Ba₄P₂FCl (C2/m, No. 12), (010) in-plane biaxial strain of -0.5% by PBE+D4 → atomic volume 32.7 Å³ per atom